First-principles data

With LAK, we obtain for bcc Ba (r2SCAN structure) (remark: the structure isn't fully relaxed) a product of bulk resistivity and electron mean free path, ρ₀λ, for constant mean free path of 24.9 ×10⁻¹⁶ Ω m².
With rev-vdW-DF2, we obtain for the C_Zr defect 4.3 Å beneath the Si-terminated (021) surface of ZrSi$_{2}$ (axes c < a < b, C relaxes off the site) (remark: this method missed its lab check on pure metals) a ΔE$_{f}$(C_Zr) vs. CH$_{4}$(g) − 2 H$_{2}$(g) and solid Zr of 5.97 eV and a ΔE$_{seg}$ (this site minus the equivalent site at 4.6 Å depth) of -0.42 eV.
Calculations on β-Ga$_{2}$O$_{3}$:Ge (C2/m) with [Ge] = 3.2×10²¹ cm⁻³ (8.33% of the Ga sites) (periodic array of neutral dopants, site beside 4 O, at the undoped r2SCAN lattice, site symmetry m, no spin-orbit coupling) with TASK on r2SCAN geometries (remark: the same calculation in HSE06 missed its lab check; another form is close in energy, and other methods may prefer it; the Fermi level is uncertain) yield an E$_{F}$ relative to the VB edge of 5.396 eV and an optical band gap widening of 1.344 eV.
Calculations on the reaction O-H* + Mo(NtBu)2(NMe2)2 → O-Mo(NtBu)2(NMe2)* + HNMe2 (Mo(NtBu)2(NMe2)2 = bis(tert-butylimido)bis(dimethylamido)molybdenum) at a full inhibitor layer of bis(dimethylamino)dimethylsilane (bound by SiMe2(NMe2)2 + H* → SiC4H12N* + C2H7N; 2.1 per nm²) on a-SiO$_{2}$ with a surface OH coverage of 4.1 per nm² (1.45 nm² cell) with ωB97M-V//r2SCAN+rVV10 (remark: not checked against measurements; from a constrained structure, not a true saddle; one patch of a glass that a learned potential made; the slab has a lower form) yield a TS energy relative to separated reactants of -0.18 eV and an energy barrier with respect to the adsorbed state of 0.72 eV.
Calculations on a W substitutional on Si in 4H-SiC (4H polytype, charge +2, on the Si site with 4 C at 1.88 to 1.89 Å) with r²SCAN (remark: such values missed their lab check; the frozen core may make Si's shifts 10 to 20% too large) yield a Si 2p ΔBE (initial state, defective minus perfect crystal, 9-atom average at 3.1 Å from the defect center) of 0.95 eV and a Si 2p E$_{B}$(defective) − E$_{B}$(pristine) in the initial-state picture for an atom 3.2 Å from the defect centre of 0.97 eV.
With r2SCAN-D4//ωB97X-D3(BJ), we obtain for the gas-phase dissociative electron attachment e⁻ + SiH2(OEt) → SiH(OEt)⁻ + H (remark: not checked against measurements) a thermodynamic threshold energy at 0 K of 1.96 eV.
With r2SCAN+rVV10, we obtain for SiH(NMe2)3 adsorbed on bare AlN(10-10) (coverage 1.08 per nm², intact) (remark: at best metastable, as a reacted form is lower in r2SCAN+rVV10) an adsorbate charge state from Bader charge analysis (net charge, electron gain negative) of -0.12 e and a vacuum level shift ΔE$_{vac}$ due to adsorption of -2.12 eV.
With r²SCAN, we obtain for amorphous indium gallium zinc oxide (In:Ga:Zn = 1:3:2 in atomic ratio) with interstitial hydrogen (168-atom sample no. 2) (remark: a learned potential made the glass; not checked against measurements; the RPA puts such levels lower in energy) a depth of the (+1/-1) level below the conduction band edge with each charge state at its most stable site and only the hydride counted at -1 of -0.79 eV.
With r2SCAN ΔSCF on HSE06 geometries, we obtain for an N atom (bonded to 3 Si at 1.71 to 1.84 Å; 2.4 Å from the defect's centre; 3.0 Å into the amorphous Si3N4 from the interface) at interstitial H (charge -1; 1.1 Å into the amorphous Si3N4 from the interface) in a stack of Si$_{3}$N$_{4}$/Si(001) interface (remark: atoms' shifts narrowly missed their lab check; one small model of the interface) a core-level shift (CLS) of N 1s from its mean binding energy inside the pristine (defect-free) amorphous Si$_{3}$N$_{4}$ of -1.23 eV.
With RPBE//rev-vdW-DF2, we obtain for the reaction TaI$_{5}$(g) + 13/12 Si$_{3}$H$_{8}$(g) → TaSi$_{2}$(s) + 5/4 SiI$_{4}$(g) + 13/3 H$_{2}$(g) (remark: this method missed its lab check, putting depositions too far uphill) a reaction energy (electronic) of -1.32 eV, a free energy change of the reaction at 200 °C, 1 bar of each gas of -3.04 eV, a free energy change of the reaction at 300 °C, 1 bar of each gas of -3.36 eV and a free energy change of the reaction at 400 °C, 1 bar of each gas of -3.69 eV.
Calculations on the gas-phase reaction SiMe2 → SiMe + Me with CCSD(T)//PBE0-D3(BJ) yield a bond dissociation enthalpy, ΔH_298 of 306.0 kJ mol⁻¹.
With rev-vdW-DF2, we obtain for chlorine adatom on the (111) face of Al$_{3}$Sc with both aluminum and scandium in the terminating layer (remark: this method missed its lab check) an E$_{ad}$ (negative = bound) of -4.02 eV and a formation energy referenced to gas-phase HCl and H$_{2}$ of -1.74 eV.
Calculations on wurtzite AlN doped with 16.7% Sc on the cation sites ((0001) film at +3% biaxial strain, one quasi-random Al40Sc8N48 cell, uniform polarization reversal through the layered hexagonal structure) with PBEsol (remark: not checked against measurements) yield a polarization switching barrier of 101.2 meV per formula unit and an energy of the switched state referenced to the as-built state, dopants staying on the same sites of 0.6 meV per formula unit.
Calculations on S in place of one Al atom in the top plane of the Al/Rh-terminated RhAl(110) surface (S relaxes off the site) with rev-vdW-DF2 yield a vertical position of S above the clean surface's outermost atoms of 0.90 Å, a deviation of the sulfur atom from the regular lattice position of 1.33 Å, a S–Al NN distance of 2.32 Å, a S–Rh NN distance of 2.40 Å, a net Bader charge of S of -0.75 e and a maximum host-atom displacement of 0.12 Å.
Calculations on the step acac → CH$_{3}$C(O)CHC(CH$_{2}$)O + H with all species adsorbed on copper (111) (acac: acetylacetonate) with RPBE//rev-vdW-DF2 yield a barrier height from the adsorbed reactant to the transition state of 1.55 eV.
With LAK on r2SCAN geometries, we obtain for a Zn atom (bonded to 4 O; 2.78 Å from the defect) at interstitial H (charge -1; as a hydroxyl; nearest metals In at 2.6 Å, Zn at 2.6 Å, Ga at 2.7 Å, In at 2.7 Å and In at 2.7 Å) in InGaZnO$_{4}$ in the amorphous phase (remark: such values missed their lab check; a learned potential made the glass; metals trap two of the electrons, and in HSE06 such forms are almost never as stable as charge +1) a C_Q(⁶⁷Zn) of 21.9 MHz.
With r²SCAN, we obtain for an extra Al atom in amorphous Al2SiO5 (charge +3, Fermi level at mid-gap, mean over cells' lowest sites) (remark: not checked against measurements; a learned potential made the glass) an E$_{sol}$ vs. bulk Al of -1.13 eV and an E$_{sol}$ (ref. free Al atom) of -4.72 eV.
With PBEsol, we obtain for rock salt GaN with Mg on 8.33% of the cation sites and Zr on 8.33% of the cation sites (stress-free, one quasi-random Ga40Mg4Zr4N48 cell) (remark: the same calculation in r2SCAN+rVV10 missed its lab check) a total energy difference with respect to the wurtzite phase of 593.0 meV per formula unit.
Calculations on the second transition state in the aqueous cleavage of the Si-N bond of SiH-NH at a corner of the cage Si4(NH)6, whose other corners bear H (a cluster model of silicon nitride) by HF2⁻ (3 further explicit waters, etchant at 1 mol/L, associative path; at this point: Si-N breaks) with ωB97M-V/SMD//B3LYP-D4 yield a Wiberg bond index (WBI) for the Si-N bond to the departing group of 0.20, an IAO partial charge of the central Si of 1.57 e and a charge of the departing N atom in the intrinsic atomic orbital basis of -1.00 e.
With scalar-relativistic PBE0, we obtain for an isolated pair of neutral H and In atoms (lowest electronic state found, relative to the separate atoms) (remark: not checked against measurements) a two-body interaction energy at 0.05 Å separation of 9180.8 eV, a two-body interaction energy at 0.07 Å separation of 5733.0 eV, a two-body interaction energy at 0.1 Å separation of 3332.8 eV, a two-body interaction energy at 0.125 Å separation of 2302.7 eV, a two-body interaction energy at 0.15 Å separation of 1675.0 eV and a two-body interaction energy at 0.2 Å separation of 993.4 eV.
Calculations on an N atom (bonded to 2 C, and to Ga of the surface) of intact adsorbed pyridine on bare GaAs(110) (coverage 0.74 per nm²) with r2SCAN on r2SCAN+rVV10 geometries yield a ground-state q$_{Bader}$(N) of -1.38 e.
With PBEsol, we obtain for a 3-atom Rh cluster on bare TaC(100) (unreacted with the surface) (remark: the same calculation in r2SCAN+rVV10 missed its lab check) an energy of the heaped or upright form less the flat-lying form of 2.10 eV.
With r²SCAN, we obtain for an O atom (bonded to 1 In, 1 Ga and 1 Zn; 2.55 Å from the defect) at an O vacancy (charge +2; the missing O was bonded to 1 In, 1 Ga and 1 Zn; nearest metals Zn at 2.0 Å, Ga at 2.5 Å, In at 2.5 Å, Zn at 3.2 Å and Ga at 3.6 Å) in In-Ga-Zn oxide (amorphous, 4:2:3 metal atomic ratio) (remark: such values missed their lab check; a learned potential made the glass) a NQCC C_Q for ¹⁷O of 5.40 MHz and a η$_{Q}$ of 0.41.
With B3LYP-D4/C-PCM with no outer waters, we obtain for the [Ru(C$_{2}$H$_{7}$NO)$_{2}$(H$_{2}$O)$_{2}$]³⁺ complex in water (octahedral, doublet, ligand bound by 2 alcohol OH and 2 amine N, protonated at coordinated alcohol O ×2; ligand, in any protonation state: ethanolamine) an oxygen–hydrogen bond length for the most positive hydrogen of 0.974 Å, a vibrational zero-point energy of 675.5 kJ mol⁻¹ and a coordination number of Ru of 6.
Calculations on a C substitutional on O in monoclinic HfO$_{2}$ (charge -2, on the O site with 4 Hf at 2.14 to 2.25 Å, atom: O with 3 Hf at 1.99 to 2.17 Å, 2.6 Å from the defect) with r²SCAN yield an O Bader charge q (ground state) of -1.29 e and a Δq$_{Bader}$(O) relative to the pristine bulk of 0.00 e.
With LDA, we obtain for anatase-phase SnO$_{2}$ (stress-free, space group I41/amd, the ideal anatase cell's axes a ≤ b) (remark: the same calculation in PBEsol on the r2SCAN+rVV10 structure missed its lab check) an electronic contribution to the permittivity along a of 4.08, a clamped-ion permittivity along the b axis of 4.08 and a high-frequency dielectric constant along c of 4.17.
Calculations on PdNiGe (space group P4/nmm) with r²SCAN yield an a of 3.609 Å and a lattice parameter c of 6.216 Å. In the lab, it shows a = 3.595, c = 6.272 Å (PbFCl type, X-ray diffraction).
With PBE0-D3(BJ)//ωB97X-D3(BJ), we obtain for gaseous WF5 (name: tungsten pentafluoride) (remark: not checked against measurements) an ionization energy without geometry relaxation of 9.57 eV, an adiabatic ionisation energy of 9.01 eV, a vertical electron affinity of 1.56 eV, an adiabatic electron affinity (AEA) of 2.24 eV and a vertical electron detachment energy of the anion of 3.16 eV.
With RPBE//rev-vdW-DF2, we obtain for the reaction 10/3 NbSi2(s) + NbCp(CO)4(g) → 2 SiO2(s) + 13/3 NbC(s) + 14/3 SiC(s) + 5/2 H2(g) (remark: this method missed its lab check, putting depositions too far uphill) a reaction energy (electronic) of -9.49 eV, a free energy change of the reaction at 200 °C, 1 bar of each gas of -9.80 eV, a free energy change of the reaction at 300 °C, 1 bar of each gas of -9.73 eV and a free energy change of the reaction at 400 °C, 1 bar of each gas of -9.67 eV.
With HSE06 on r2SCAN geometries, we obtain for an O atom (bonded to 3 In and 1 Zn; 2.82 Å from the defect) at an O vacancy holding two H (charge +2; as one H on metal and a hydroxyl; the missing O was bonded to 3 In; nearest metals In at 2.1 Å, In at 2.1 Å, In at 2.3 Å, In at 3.4 Å and In at 3.6 Å) in amorphous In-Zn mixed oxide with a molar In-to-Zn ratio of 5:1 (remark: such values missed their lab check; a learned potential made the glass; includes a lasting rearrangement of the glass) a NQCC C_Q for ¹⁷O of 3.28 MHz.
Calculations on the gas-phase electron-impact dissociative ionization e + CoOF$_{2}$ → CoOF⁺ + F + 2e with CCSD(T)//ωB97X-D3(BJ) (remark: not checked against measurements; some of this molecule's thresholds have a large triples correction; a ground state's spin is unsure) yield a thermodynamic threshold energy at 0 K of 14.47 eV.
With LDA, we obtain for Pca2₁ ZrO$_{2}$ with La on 3.12% and Ta on 3.12% of the cation sites (stress-free, one quasi-random Zr30LaTaO64 cell) (remark: not checked against measurements) a Hill-averaged bulk modulus of 218 GPa and a Hill-averaged shear modulus of 106 GPa.